Calculated properties

formula; symmetry; case; functional; remark; result
CdCu3O4; Cm, #8; -; GGA-PBE; doubtful: it includes the strain energy of another functional's geometry; formation enthalpy -0.5 eV/atom
TiW2; Fmmm, #69; -; rev-vdW-DF2; -; "density of states N(E) averaged over approximately EF ± 0.2 eV 1.000 states/eV per atom; mean Fermi velocity ⟨vF⟩ 4.535 10⁵ m/s"
Sn4Ge2HfSiO16; Fmmm, #69; -; PET-OMat-S+D3(BJ) (machine-learned potential); -; cell volume per atom 11 Å³ per atom
VMoSi4; F222, #22; -; MACE-MPA-0 (machine-learned potential); -; "Hill-averaged shear modulus GH 157.7 GPa; VRH Young's modulus 381.0 GPa"
Ga4Se3Te3; -; sheet; r²SCAN; doubtful; valence band maximum below the vacuum level 5.1 eV
RbCrAsO4; P-1, #2; -; PBE+U; -; cell volume per atom 18 Å³ per atom
NiCu4; R-3m, #166; shear strain of +1.2% between the [1-100] and [0001] directions; GGA-PBEsol; doubtful; τ 0.662 GPa
ordered Sn0.75Ge0.25O2; R-3, #148; -; HSE06@PBE; -; calculated min. direct gap 1.966 eV